First-principles data

Within r2SCAN on HSE06 geometries, the barium-tungsten pair (Ba(Hf)–W(Hf)) in m-hafnia (charge -1, spin 1/2, about C1 symmetry, nucleus: O with 1 W at 2.11 Å and 3 Hf at 2.20 to 2.30 Å, 2.11 Å from the atom with the most spin) (remark: in a test radical the isotropic part was over 25% off the all-electron value) is found to have an isotropic hyperfine parameter a for ¹⁷O of -8.22 MHz and a ¹⁷O anisotropic HFCC A_aniso (A∥ = A_iso + 2A_aniso) of -5.66 MHz.
The zinc-vacancy pair (Zn(Al)–V(O)) in α-aluminum oxide (charge +2, spin 1/2, about C1 symmetry, nucleus: O with 4 Al at 1.86 to 1.98 Å, 2.69 Å from the atom with the most spin, mean of 2 alike) was studied in r2SCAN on HSE06 geometries (remark: in a test radical the isotropic part was over 25% off the all-electron value), where its isotropic hyperfine parameter a for ¹⁷O equals -4.60 MHz and its ¹⁷O anisotropic HFCC A_aniso (A∥ = A_iso + 2A_aniso) equals -5.28 MHz.
The calcium-vacancy pair (Ca(Zr)–V(O)) in monoclinic zirconium dioxide (charge -1, spin 1/2, on the O site with 3 Zr at a mean 2.09 Å, about C1 symmetry, nucleus: O with 4 Zr at 2.10 to 2.27 Å, 4.97 Å from the atom with the most spin) was studied in r2SCAN on HSE06 geometries (remark: in a test radical the isotropic part was over 25% off the all-electron value), where its isotropic hyperfine parameter a for ¹⁷O equals -7.42 MHz and its ¹⁷O anisotropic HFCC A_aniso (A∥ = A_iso + 2A_aniso) equals -1.43 MHz.